LaScSb2O6 in R3m, no. 160
functional: LDA
me*: 0.70 m_0